Simulation summary

hydrogen-terminated Si(111) surface with one H atom bonded to each topmost Si, reaction Si-H* + GaMe3 → Si-GaMe2* + CH4 (ligand exchange on a hydrogen-ended surface), 1.15 nm² cell
functional: transition-state theory on rev-vdW-DF2//r2SCAN+rVV10
remark: not checked against measurements
log10 of the pseudo-first-order rate constant (s⁻¹) for reaction of a free site with the gas at 1 Torr and 100 °C: -9.9
log10 of the pseudo-first-order rate constant (s⁻¹) for reaction of a free site with the gas at 1 Torr and 200 °C: -7.8
log10 of the pseudo-first-order rate constant (s⁻¹) for reaction of a free site with the gas at 1 Torr and 300 °C: -6.3
log10 of the pseudo-first-order rate constant (s⁻¹) for reaction of a free site with the gas at 1 Torr and 400 °C: -5.3
log_10 k(100 °C) for barrier crossing by the adsorbed reactant (k in s⁻¹): -3.1
log_10 k(200 °C) for barrier crossing by the adsorbed reactant (k in s⁻¹): 0.0